First-principles data

## ZnS (P3m1), -2.4% biaxial strain in the (11-20) plane, other dimensions held
r2SCAN results
mean electron effective mass: 0.20 electron masses
experimental value: unstrained ZnS (phase not stated): electron mass 0.28 m_e (at Γ)